Computed values

According to DFT-PBEsol, monoclinic AgScBaSe3 in P21/m has a mean atomic volume of 24.9 Å^3/atom.

At the PET-OMat-S (machine-learned potential) level, monoclinic Zn5Au in P21/m (-2.25% (010) biaxial strain) shows a strain energy E_s of 4.016 meV per atom and a mean in-plane normal stress in the tension-positive convention of -1.858 GPa.

At the r2SCAN+SOC level, tetragonal CuIrTi2Hf2 in P4/mmm (-3.6% (001) biaxial strain) shows a mean atomic volume of 16.4 Å^3/atom.

At the DFT-PBEsol level, Au2CuPd7Sn2 in Cm shows a DOS near E_F (about ±0.4 eV) of 0.427 states/eV per atom.

At the GW (G0W0 from r2SCAN) level, triclinic MnC18N5H16O4 in P-1 shows a calculated band-gap energy of 3.35 eV.

At the DFT-PBEsol level, monoclinic ordered LiSrAs0.75P0.25 in Pm (at 3 gigapascals) shows a mean atomic volume of 20.8 Å^3/atom.

According to DFT-PBEsol, cubic GaInHf6N in F-43m has an E_form of -0.59 eV/atom.

According to hybrid DFT (HSE06), orthorhombic Mn2LaSiN in Cmcm (-0.75% uniaxial strain parallel to [100]) (remark: doubtful: the gap is so narrow that the bands may be crossed or inverted) has a calculated minimum direct band gap of 0.138 eV.

According to DFT (LDA), monoclinic AlNiPt2Co2 in C2/m (parallel spins) has a mean atomic volume of 12.2 Å^3/atom.

According to PET-OMat-S (machine-learned potential), tetragonal Co4WNb5 in P4/mmm (uniaxial strain ∥ [001]: +1.5%, transverse dimensions constant) (remark: doubtful: it relaxed to a cell whose proportions differ from the given one's by over 8%) has a strain energy E_s of 2.211 meV per atom and a uniaxial tensile stress (negative in compression) of 3.118 GPa.

According to DFT (r2SCAN), tetragonal Mo4Ti3 in I4/mmm has a DOS near E_F (about ±0.2 eV) of 0.995 states/eV per atom.

According to DFT (r2SCAN), In4GaAs4P in R3m has a mean atomic volume of 26.8 Å^3/atom.

At the MACE-MPA-0 (machine-learned potential) level, rhombohedral Nb3HfC3Si in R3m shows a mean atomic volume of 13.1 Å^3/atom.

According to PET-OMAD-S (machine-learned potential), monoclinic Ga2In2Au7 in C2/m (-1.5% (001) biaxial strain) has a mean atomic volume of 19.2 Å^3/atom.

At the r2SCAN+rVV10 level, tetragonal TaBa2O4 in I4/mmm (uniaxial strain ∥ [001]: +1.6%, transverse dimensions constant) shows a DOS near E_F (about ±0.2 eV) of 0.306 states/eV per atom, a strain energy E_s of 2.719 meV per atom and a uniaxial tensile stress (negative in compression) of 3.154 GPa.

At the SevenNet-l3i5 (machine-learned potential) level, monoclinic NiZr2GeSi in C2/m (-1.2% (001) biaxial strain) shows a strain energy E_s of 3.731 meV per atom and a mean in-plane normal stress in the tension-positive convention of -3.050 GPa.

According to DFT-PBEsol, orthorhombic Sn2CoCu4Ag in Pmm2 (+1% (010) biaxial strain) has a mean atomic volume of 14.4 Å^3/atom.

According to GW (G0W0 from HSE06), rhombohedral GeCl3 in R-3 (at 3 gigapascals) has a calculated band-gap energy of 6.76 eV.

At the DFT (r2SCAN) level, trigonal MgNaSbI6 in P312 shows a C33 of 20.66 GPa, a C44 of 5.49 GPa, a polycrystalline Poisson's ratio ν (Hill average) of 0.299, a longitudinal wave speed c_L in a polycrystal of 2.413 km s⁻¹, a speed of sound (shear waves, polycrystal) of 1.291 km s⁻¹ and a θ_D from the mean sound velocity of 126.2 K.

According to DFT (r2SCAN), hexagonal FeV3Sc2 in P63/mmc (remark: doubtful: the cell is unstable against strain in DFT) has a C11 of 170.0 GPa, a C12 of 119.1 GPa, a C13 of 110.9 GPa, a C33 of 155.9 GPa and a C44 of -271.4 GPa.

At the r2SCAN50 level, rhombohedral GaHgSbTe in R3m shows a mean atomic volume of 30.5 Å^3/atom.

According to DFT (r2SCAN), orthorhombic Ce4Pt3GeIn2 in Amm2 has a lowest zone-center optical phonon frequency (negative if imaginary) of 56.24 1/cm.

According to DFT-PBEsol, ZnPbHg6Te8 in Pm has an E_form of -0.14 eV/atom.

At the MS1 level, ScZr2NbC4 in P-1 (remark: doubtful: it includes the strain energy of another functional's geometry) shows an E_form of -0.75 eV/atom.